Computed values

| Crystal | Space group | Case | Method | Remark | Result |
|---|---|---|---|---|---|
| Ca<sub>5</sub>NbN<sub>5</sub> | Pbcm | temperature: 300, mass of: Nb, mass: 50.9 | Boltzmann equation in r²SCAN, with Nb's mass set to 50.9 | - | average lattice thermal conductivity at 300 K (BTE, r2SCAN) with the atomic mass of one element changed 4.46 W/m-K; phonon thermal conductivity κ<sub>ph</sub> in the highest-κ direction at 300 K, from the Boltzmann equation with r2SCAN and a modified mass for one element 5.46 W/m-K; lattice thermal conductivity along the least conductive direction at 300 K (BTE, r2SCAN, one element's atomic mass modified) 3.78 W/m-K; ratio of κ<sub>ph</sub> along the most conductive direction to that along the least conductive at 300 K with one element assigned a different mass (Boltzmann transport, r²SCAN meta-GGA) 1.45; direction-averaged κ<sub>L</sub> at 300 K without isotope scattering (r2SCAN phonon BTE, modified atomic mass for one element) 4.53 W/m-K; r²SCAN BTE mode-averaged phonon linewidth normalized by frequency at 300 K with mass substitution on one element 1.85 % |
| HgInAsSe | R3m | temperature: 300, grain: 20, mass of: Hg, mass: 112.4 | Boltzmann equation in r²SCAN+rVV10, with Hg's mass set to 112.4 | without scattering by electrons | average lattice thermal conductivity at 300 K (BTE, r2SCAN) with the atomic mass of one element changed 1.74 W/m-K; phonon thermal conductivity κ<sub>ph</sub> in the highest-κ direction at 300 K, from the Boltzmann equation with r2SCAN and a modified mass for one element 1.89 W/m-K; lattice thermal conductivity along the least conductive direction at 300 K (BTE, r2SCAN, one element's atomic mass modified) 1.43 W/m-K; ratio of κ<sub>ph</sub> along the most conductive direction to that along the least conductive at 300 K with one element assigned a different mass (Boltzmann transport, r²SCAN meta-GGA) 1.32; direction-averaged κ<sub>L</sub> at 300 K without isotope scattering (r2SCAN phonon BTE, modified atomic mass for one element) 1.74 W/m-K; κ<sub>ph</sub>,a (300 K, r2SCAN BTE, modified mass for one atomic species) 1.89 W/m-K |
| thorium titanate | C2/c | temperature: 300, mass of: Th, mass: 47.9 | Boltzmann equation in r²SCAN, with Th's mass set to 47.9 | - | average lattice thermal conductivity at 300 K (BTE, r2SCAN) with the atomic mass of one element changed 4.70 W/m-K; phonon thermal conductivity κ<sub>ph</sub> in the highest-κ direction at 300 K, from the Boltzmann equation with r2SCAN and a modified mass for one element 6.16 W/m-K; lattice thermal conductivity along the least conductive direction at 300 K (BTE, r2SCAN, one element's atomic mass modified) 3.65 W/m-K; ratio of κ<sub>ph</sub> along the most conductive direction to that along the least conductive at 300 K with one element assigned a different mass (Boltzmann transport, r²SCAN meta-GGA) 1.69; direction-averaged κ<sub>L</sub> at 300 K without isotope scattering (r2SCAN phonon BTE, modified atomic mass for one element) 4.71 W/m-K; r²SCAN BTE mode-averaged phonon linewidth normalized by frequency at 300 K with mass substitution on one element 2.97 % |
| Ba<sub>3</sub>As<sub>2</sub>P | P-62m | temperature: 300, mass of: P, mass: 300.0 | Boltzmann equation in r²SCAN+rVV10, with P's mass set to 300 | - | average lattice thermal conductivity at 300 K (BTE, r2SCAN) with the atomic mass of one element changed 1.45 W/m-K; phonon thermal conductivity κ<sub>ph</sub> in the highest-κ direction at 300 K, from the Boltzmann equation with r2SCAN and a modified mass for one element 1.54 W/m-K; lattice thermal conductivity along the least conductive direction at 300 K (BTE, r2SCAN, one element's atomic mass modified) 1.41 W/m-K; ratio of κ<sub>ph</sub> along the most conductive direction to that along the least conductive at 300 K with one element assigned a different mass (Boltzmann transport, r²SCAN meta-GGA) 1.10; direction-averaged κ<sub>L</sub> at 300 K without isotope scattering (r2SCAN phonon BTE, modified atomic mass for one element) 1.46 W/m-K; r²SCAN BTE mode-averaged phonon linewidth normalized by frequency at 300 K with mass substitution on one element 2.40 % |
| TiMoN<sub>2</sub> | P6<sub>3</sub>/mmc | temperature: 300, mass of: N, mass: 3.0 | Boltzmann equation in r²SCAN, with N's mass set to 3 | without scattering by electrons; metallic, and in good metals electrons carry most of the heat; the lattice part leaves out scattering by electrons, so may be too high | average lattice thermal conductivity at 300 K (BTE, r2SCAN) with the atomic mass of one element changed 80.50 W/m-K; phonon thermal conductivity κ<sub>ph</sub> in the highest-κ direction at 300 K, from the Boltzmann equation with r2SCAN and a modified mass for one element 90.76 W/m-K; lattice thermal conductivity along the least conductive direction at 300 K (BTE, r2SCAN, one element's atomic mass modified) 59.98 W/m-K; ratio of κ<sub>ph</sub> along the most conductive direction to that along the least conductive at 300 K with one element assigned a different mass (Boltzmann transport, r²SCAN meta-GGA) 1.51; direction-averaged κ<sub>L</sub> at 300 K without isotope scattering (r2SCAN phonon BTE, modified atomic mass for one element) 149.24 W/m-K; κ<sub>ph</sub>,a (300 K, r2SCAN BTE, modified mass for one atomic species) 90.76 W/m-K |
| CdGaSbS | Pmn2<sub>1</sub> | temperature: 300, mass of: S, mass: 101.3 | Boltzmann equation in r²SCAN+rVV10, with S's mass set to 101.3 | - | average lattice thermal conductivity at 300 K (BTE, r2SCAN) with the atomic mass of one element changed 7.00 W/m-K; phonon thermal conductivity κ<sub>ph</sub> in the highest-κ direction at 300 K, from the Boltzmann equation with r2SCAN and a modified mass for one element 8.01 W/m-K; lattice thermal conductivity along the least conductive direction at 300 K (BTE, r2SCAN, one element's atomic mass modified) 6.09 W/m-K; ratio of κ<sub>ph</sub> along the most conductive direction to that along the least conductive at 300 K with one element assigned a different mass (Boltzmann transport, r²SCAN meta-GGA) 1.31; direction-averaged κ<sub>L</sub> at 300 K without isotope scattering (r2SCAN phonon BTE, modified atomic mass for one element) 7.09 W/m-K; r²SCAN BTE mode-averaged phonon linewidth normalized by frequency at 300 K with mass substitution on one element 1.10 % |
| Al<sub>2</sub>Ge<sub>2</sub>O<sub>7</sub> | C2/c | temperature: 300, mass of: Al, mass: 87.6 | Boltzmann equation in r²SCAN, with Al's mass set to 87.6 | - | average lattice thermal conductivity at 300 K (BTE, r2SCAN) with the atomic mass of one element changed 11.67 W/m-K; phonon thermal conductivity κ<sub>ph</sub> in the highest-κ direction at 300 K, from the Boltzmann equation with r2SCAN and a modified mass for one element 12.12 W/m-K; lattice thermal conductivity along the least conductive direction at 300 K (BTE, r2SCAN, one element's atomic mass modified) 10.98 W/m-K; ratio of κ<sub>ph</sub> along the most conductive direction to that along the least conductive at 300 K with one element assigned a different mass (Boltzmann transport, r²SCAN meta-GGA) 1.10; direction-averaged κ<sub>L</sub> at 300 K without isotope scattering (r2SCAN phonon BTE, modified atomic mass for one element) 11.75 W/m-K; r²SCAN BTE mode-averaged phonon linewidth normalized by frequency at 300 K with mass substitution on one element 1.38 % |
| HgZnS2 | P-4m2 | temperature: 300, mass of: Hg, mass: 65.4 | Boltzmann equation in r²SCAN+rVV10, with Hg's mass set to 65.4 | - | average lattice thermal conductivity at 300 K (BTE, r2SCAN) with the atomic mass of one element changed 2.75 W/m-K; phonon thermal conductivity κ<sub>ph</sub> in the highest-κ direction at 300 K, from the Boltzmann equation with r2SCAN and a modified mass for one element 3.06 W/m-K; lattice thermal conductivity along the least conductive direction at 300 K (BTE, r2SCAN, one element's atomic mass modified) 2.14 W/m-K; ratio of κ<sub>ph</sub> along the most conductive direction to that along the least conductive at 300 K with one element assigned a different mass (Boltzmann transport, r²SCAN meta-GGA) 1.43; direction-averaged κ<sub>L</sub> at 300 K without isotope scattering (r2SCAN phonon BTE, modified atomic mass for one element) 2.78 W/m-K; r²SCAN BTE mode-averaged phonon linewidth normalized by frequency at 300 K with mass substitution on one element 4.08 % |
| Sc<sub>3</sub>AlO<sub>6</sub> | R-3 | temperature: 300, grain: 20, mass of: Sc, mass: 175.0 | Boltzmann equation in r²SCAN, with Sc's mass set to 175 | - | average lattice thermal conductivity at 300 K (BTE, r2SCAN) with the atomic mass of one element changed 13.41 W/m-K; phonon thermal conductivity κ<sub>ph</sub> in the highest-κ direction at 300 K, from the Boltzmann equation with r2SCAN and a modified mass for one element 14.05 W/m-K; lattice thermal conductivity along the least conductive direction at 300 K (BTE, r2SCAN, one element's atomic mass modified) 12.12 W/m-K; ratio of κ<sub>ph</sub> along the most conductive direction to that along the least conductive at 300 K with one element assigned a different mass (Boltzmann transport, r²SCAN meta-GGA) 1.16; direction-averaged κ<sub>L</sub> at 300 K without isotope scattering (r2SCAN phonon BTE, modified atomic mass for one element) 13.41 W/m-K; r²SCAN BTE mode-averaged phonon linewidth normalized by frequency at 300 K with mass substitution on one element 1.41 % |
| La2Sn2O7 | Fd-3m | temperature: 300, mass of: La, mass: 164.9 | Boltzmann equation in r²SCAN, with La's mass set to 164.9 | - | average lattice thermal conductivity at 300 K (BTE, r2SCAN) with the atomic mass of one element changed 6.77 W/m-K; phonon thermal conductivity κ<sub>ph</sub> in the highest-κ direction at 300 K, from the Boltzmann equation with r2SCAN and a modified mass for one element 6.77 W/m-K; lattice thermal conductivity along the least conductive direction at 300 K (BTE, r2SCAN, one element's atomic mass modified) 6.77 W/m-K; ratio of κ<sub>ph</sub> along the most conductive direction to that along the least conductive at 300 K with one element assigned a different mass (Boltzmann transport, r²SCAN meta-GGA) 1.00; direction-averaged κ<sub>L</sub> at 300 K without isotope scattering (r2SCAN phonon BTE, modified atomic mass for one element) 6.80 W/m-K; r²SCAN BTE mode-averaged phonon linewidth normalized by frequency at 300 K with mass substitution on one element 2.10 % |
| InO | I4/mmm | temperature: 300, mass of: O, mass: 115.0 | Boltzmann equation in r²SCAN, with O's mass set to 115 | - | average lattice thermal conductivity at 300 K (BTE, r2SCAN) with the atomic mass of one element changed 16.92 W/m-K; phonon thermal conductivity κ<sub>ph</sub> in the highest-κ direction at 300 K, from the Boltzmann equation with r2SCAN and a modified mass for one element 18.96 W/m-K; lattice thermal conductivity along the least conductive direction at 300 K (BTE, r2SCAN, one element's atomic mass modified) 12.85 W/m-K; ratio of κ<sub>ph</sub> along the most conductive direction to that along the least conductive at 300 K with one element assigned a different mass (Boltzmann transport, r²SCAN meta-GGA) 1.48; direction-averaged κ<sub>L</sub> at 300 K without isotope scattering (r2SCAN phonon BTE, modified atomic mass for one element) 16.95 W/m-K; r²SCAN BTE mode-averaged phonon linewidth normalized by frequency at 300 K with mass substitution on one element 1.22 % |
| ZnBe2Te3 | Cc | temperature: 300, mass of: Be, mass: 27.0 | Boltzmann equation in r²SCAN, with Be's mass set to 27 | - | average lattice thermal conductivity at 300 K (BTE, r2SCAN) with the atomic mass of one element changed 17.00 W/m-K; phonon thermal conductivity κ<sub>ph</sub> in the highest-κ direction at 300 K, from the Boltzmann equation with r2SCAN and a modified mass for one element 17.96 W/m-K; lattice thermal conductivity along the least conductive direction at 300 K (BTE, r2SCAN, one element's atomic mass modified) 15.84 W/m-K; ratio of κ<sub>ph</sub> along the most conductive direction to that along the least conductive at 300 K with one element assigned a different mass (Boltzmann transport, r²SCAN meta-GGA) 1.13; direction-averaged κ<sub>L</sub> at 300 K without isotope scattering (r2SCAN phonon BTE, modified atomic mass for one element) 18.12 W/m-K; r²SCAN BTE mode-averaged phonon linewidth normalized by frequency at 300 K with mass substitution on one element 0.56 % |
| Hf<sub>3</sub>SnO<sub>8</sub> | P2 | temperature: 300, grain: 20, mass of: Hf, mass: 47.9 | Boltzmann equation in r²SCAN, with Hf's mass set to 47.9 | - | average lattice thermal conductivity at 300 K (BTE, r2SCAN) with the atomic mass of one element changed 12.17 W/m-K; phonon thermal conductivity κ<sub>ph</sub> in the highest-κ direction at 300 K, from the Boltzmann equation with r2SCAN and a modified mass for one element 13.45 W/m-K; lattice thermal conductivity along the least conductive direction at 300 K (BTE, r2SCAN, one element's atomic mass modified) 9.87 W/m-K; ratio of κ<sub>ph</sub> along the most conductive direction to that along the least conductive at 300 K with one element assigned a different mass (Boltzmann transport, r²SCAN meta-GGA) 1.36; direction-averaged κ<sub>L</sub> at 300 K without isotope scattering (r2SCAN phonon BTE, modified atomic mass for one element) 12.29 W/m-K; r²SCAN BTE mode-averaged phonon linewidth normalized by frequency at 300 K with mass substitution on one element 1.21 % |
| LiSi<sub>2</sub>N<sub>3</sub> | Cmc2<sub>1</sub> | temperature: 300, mass of: Li, mass: 24.3 | Boltzmann equation in r²SCAN, with Li's mass set to 24.3 | - | average lattice thermal conductivity at 300 K (BTE, r2SCAN) with the atomic mass of one element changed 29.40 W/m-K; phonon thermal conductivity κ<sub>ph</sub> in the highest-κ direction at 300 K, from the Boltzmann equation with r2SCAN and a modified mass for one element 31.95 W/m-K; lattice thermal conductivity along the least conductive direction at 300 K (BTE, r2SCAN, one element's atomic mass modified) 25.45 W/m-K; ratio of κ<sub>ph</sub> along the most conductive direction to that along the least conductive at 300 K with one element assigned a different mass (Boltzmann transport, r²SCAN meta-GGA) 1.26; direction-averaged κ<sub>L</sub> at 300 K without isotope scattering (r2SCAN phonon BTE, modified atomic mass for one element) 30.13 W/m-K; r²SCAN BTE mode-averaged phonon linewidth normalized by frequency at 300 K with mass substitution on one element 1.01 % |
| MgCd2ZnS4 | I-4 | temperature: 300, mass of: S, mass: 79.0 | Boltzmann equation in r²SCAN+rVV10, with S's mass set to 79 | - | average lattice thermal conductivity at 300 K (BTE, r2SCAN) with the atomic mass of one element changed 6.58 W/m-K; phonon thermal conductivity κ<sub>ph</sub> in the highest-κ direction at 300 K, from the Boltzmann equation with r2SCAN and a modified mass for one element 6.76 W/m-K; lattice thermal conductivity along the least conductive direction at 300 K (BTE, r2SCAN, one element's atomic mass modified) 6.21 W/m-K; ratio of κ<sub>ph</sub> along the most conductive direction to that along the least conductive at 300 K with one element assigned a different mass (Boltzmann transport, r²SCAN meta-GGA) 1.09; direction-averaged κ<sub>L</sub> at 300 K without isotope scattering (r2SCAN phonon BTE, modified atomic mass for one element) 6.70 W/m-K; r²SCAN BTE mode-averaged phonon linewidth normalized by frequency at 300 K with mass substitution on one element 1.12 % |
| thallium phosphide | F-43m | temperature: 300, mass of: P, mass: 74.9 | Boltzmann equation in r²SCAN, with P's mass set to 74.9 | without scattering by electrons; metallic, and in good metals electrons carry most of the heat; the lattice part leaves out scattering by electrons, so may be too high | average lattice thermal conductivity at 300 K (BTE, r2SCAN) with the atomic mass of one element changed 17.70 W/m-K; phonon thermal conductivity κ<sub>ph</sub> in the highest-κ direction at 300 K, from the Boltzmann equation with r2SCAN and a modified mass for one element 17.70 W/m-K; lattice thermal conductivity along the least conductive direction at 300 K (BTE, r2SCAN, one element's atomic mass modified) 17.70 W/m-K; ratio of κ<sub>ph</sub> along the most conductive direction to that along the least conductive at 300 K with one element assigned a different mass (Boltzmann transport, r²SCAN meta-GGA) 1.00; direction-averaged κ<sub>L</sub> at 300 K without isotope scattering (r2SCAN phonon BTE, modified atomic mass for one element) 17.90 W/m-K; κ<sub>ph</sub>,a (300 K, r2SCAN BTE, modified mass for one atomic species) 17.70 W/m-K |
| Al<sub>2</sub>SiTe | I-42d | temperature: 300, mass of: Te, mass: 32.1 | Boltzmann equation in r²SCAN, with Te's mass set to 32.1 | - | average lattice thermal conductivity at 300 K (BTE, r2SCAN) with the atomic mass of one element changed 25.71 W/m-K; phonon thermal conductivity κ<sub>ph</sub> in the highest-κ direction at 300 K, from the Boltzmann equation with r2SCAN and a modified mass for one element 25.76 W/m-K; lattice thermal conductivity along the least conductive direction at 300 K (BTE, r2SCAN, one element's atomic mass modified) 25.62 W/m-K; ratio of κ<sub>ph</sub> along the most conductive direction to that along the least conductive at 300 K with one element assigned a different mass (Boltzmann transport, r²SCAN meta-GGA) 1.01; direction-averaged κ<sub>L</sub> at 300 K without isotope scattering (r2SCAN phonon BTE, modified atomic mass for one element) 26.04 W/m-K; r²SCAN BTE mode-averaged phonon linewidth normalized by frequency at 300 K with mass substitution on one element 0.67 % |
| MgZn<sub>2</sub>Te<sub>3</sub> | Cc | temperature: 300, mass of: Zn, mass: 112.4 | Boltzmann equation in r²SCAN+rVV10, with Zn's mass set to 112.4 | - | average lattice thermal conductivity at 300 K (BTE, r2SCAN) with the atomic mass of one element changed 6.34 W/m-K; phonon thermal conductivity κ<sub>ph</sub> in the highest-κ direction at 300 K, from the Boltzmann equation with r2SCAN and a modified mass for one element 6.73 W/m-K; lattice thermal conductivity along the least conductive direction at 300 K (BTE, r2SCAN, one element's atomic mass modified) 5.83 W/m-K; ratio of κ<sub>ph</sub> along the most conductive direction to that along the least conductive at 300 K with one element assigned a different mass (Boltzmann transport, r²SCAN meta-GGA) 1.15; direction-averaged κ<sub>L</sub> at 300 K without isotope scattering (r2SCAN phonon BTE, modified atomic mass for one element) 6.50 W/m-K; r²SCAN BTE mode-averaged phonon linewidth normalized by frequency at 300 K with mass substitution on one element 1.08 % |
| ordered MgSiAs<sub>0.5</sub>P<sub>1.5</sub> | C2 | temperature: 300, mass of: As, mass: 31.0 | Boltzmann equation in r²SCAN, with As's mass set to 31 | - | average lattice thermal conductivity at 300 K (BTE, r2SCAN) with the atomic mass of one element changed 24.41 W/m-K; phonon thermal conductivity κ<sub>ph</sub> in the highest-κ direction at 300 K, from the Boltzmann equation with r2SCAN and a modified mass for one element 25.01 W/m-K; lattice thermal conductivity along the least conductive direction at 300 K (BTE, r2SCAN, one element's atomic mass modified) 23.95 W/m-K; ratio of κ<sub>ph</sub> along the most conductive direction to that along the least conductive at 300 K with one element assigned a different mass (Boltzmann transport, r²SCAN meta-GGA) 1.04; direction-averaged κ<sub>L</sub> at 300 K without isotope scattering (r2SCAN phonon BTE, modified atomic mass for one element) 24.92 W/m-K; r²SCAN BTE mode-averaged phonon linewidth normalized by frequency at 300 K with mass substitution on one element 0.62 % |